formula & system & theory & remark & result \\
\hline
the gas-phase protolysis MoOClI3 + HI → MoOI4 + HCl & - & PBE0-D3(BJ)//ωB97X-D3(BJ) & the same calculation in ωB97M-V missed its lab check on transition metals' reaction enthalpies & ΔH_rxn at 298 K 0.3 kJ/mol \\
gas-phase protolysis Sn(N(CH3)2)4 + CH3OH → Sn(N(CH3)2)3(CH3O) + HN(CH3)2 & - & PW6B95-D3(BJ)//ωB97X-D3(BJ) & - & ΔH_rxn at 298 K -26.1 kJ/mol \\
exchange reaction PtH(CH3)(CO)2(g) + SiH4(g) → PtH2(CO)2(g) + SiH3CH3(g) & - & PBE0-D3(BJ)//ωB97X-D3(BJ) & not checked against measurements & ΔH_rxn at 298 K -49.5 kJ/mol \\
gas-phase silylation Ni(Me-amd)2 + SiH4 → Ni(Me-amd)(SiH3) + HMe-amd & HMe-amd: N,N'-dimethylacetamidine, Me-amd: N,N'-dimethylacetamidinate & PW6B95-D3(BJ)//ωB97X-D3(BJ) & not checked against measurements & ΔH_rxn at 298 K 113.5 kJ/mol \\
gas-phase reaction between BBr3 and GeH2 yielding the insertion product BBr2GeH2Br & - & CCSD(T)//ωB97X-D3(BJ) & - & ΔH_rxn at 298 K -173.4 kJ/mol \\
the gas-phase abstraction Pt(CH3)2(CO)2 + Cl → Pt(CH2)(CH3)(CO)2 + HCl & - & PBE0-D3(BJ)//ωB97X-D3(BJ) & the same calculation in ωB97M-V missed its lab check on transition metals' reaction enthalpies & ΔH_rxn at 298 K -28.5 kJ/mol \\
gas-phase abstraction Ta((CH3)3CN)(N(CH3)2)3 + CH3 → Ta((CH3)3CN)(CH3NCH2)(N(CH3)2)2 + CH4 & - & PW6B95-D3(BJ)//ωB97X-D3(BJ) & the same calculation in ωB97M-V missed its lab check on transition metals' reaction enthalpies & ΔH_rxn at 298 K -71.9 kJ/mol \\
the gas-phase silylation MoCl5 + Si2Cl6 → Mo(SiCl3)Cl4 + SiCl4 & - & ωB97M-V//ωB97X-D3(BJ) & not checked against measurements; an atom bridges the metal and another atom in the product & ΔH_rxn at 298 K -58.0 kJ/mol; ΔGr at 1 bar and 100 °C -53.3 kJ/mol; ΔGr at 1 bar and 200 °C -52.7 kJ/mol; ΔGr at 1 bar and 300 °C -52.2 kJ/mol; ΔGr at 1 bar and 400 °C -51.9 kJ/mol \\
protonolysis channel of the gas-phase AlH(CH3)2 + CH3CH(CH3)OH reaction leading to Al(CH3CH(CH3)O)(CH3)2 + H2 & - & PBE0-D3(BJ)//ωB97X-D3(BJ) & - & ΔH_rxn at 298 K -126.7 kJ/mol \\
exchange reaction AlH(CH3)2(g) + SnCl4(g) → AlH(CH3)Cl(g) + Sn(CH3)Cl3(g) & - & r2SCAN-D4//ωB97X-D3(BJ) & not checked against measurements & ΔH_rxn at 298 K -101.1 kJ/mol \\
gas-phase addition reaction of RuO4 with HF giving RuO3(OH)F & - & ωB97M-V//ωB97X-D3(BJ) & not checked against measurements; a species has a lower, rearranged form & ΔH_rxn at 298 K 84.9 kJ/mol; ΔGr at 1 bar and 100 °C 130.9 kJ/mol; ΔGr at 1 bar and 200 °C 143.4 kJ/mol; ΔGr at 1 bar and 300 °C 155.8 kJ/mol; ΔGr at 1 bar and 400 °C 168.1 kJ/mol \\
the gas-phase protolysis MoH3Cl + H2 → MoH4 + HCl & - & r2SCAN-D4//ωB97X-D3(BJ) & the same calculation in ωB97M-V missed its lab check on transition metals' reaction enthalpies & ΔH_rxn at 298 K 153.8 kJ/mol \\
the gas-phase insertion AlF3 + SiHCl → Al(SiHClF)F2 & - & CCSD(T)//ωB97X-D3(BJ) & - & ΔH_rxn at 298 K -140.8 kJ/mol \\
gas-phase reaction MoH2Cp2 + SiF(OSiH3)3 → MoH2CpF + Si(OSiH3)3(cyclo[CHCHCHCHCH]) & second reactant: a molecular model of a fluoride; surface modeled: silica & PW6B95-D3(BJ)//ωB97X-D3(BJ) & not checked against measurements & ΔH_rxn at 298 K 258.1 kJ/mol \\
protolytic elimination of HCl from MoHCl4 + H2 to form MoH2Cl3 in the gas phase & - & ωB97M-V//ωB97X-D3(BJ) & this method missed its lab check on transition metals' reaction enthalpies & ΔH_rxn at 298 K 25.6 kJ/mol; ΔGr at 1 bar and 100 °C 11.3 kJ/mol; ΔGr at 1 bar and 200 °C 7.5 kJ/mol; ΔGr at 1 bar and 300 °C 3.7 kJ/mol; ΔGr at 1 bar and 400 °C 0.1 kJ/mol \\
gas-phase ligand transfer Cu(iPr-amd) + Al(C2H5)3 → Cu(C2H5) + Al(iPr-amd)(C2H5)2 & iPr-amd: N,N'-diisopropylacetamidinate & PBE0-D3(BJ)//ωB97X-D3(BJ) & not checked against measurements & ΔH_rxn at 298 K -136.7 kJ/mol \\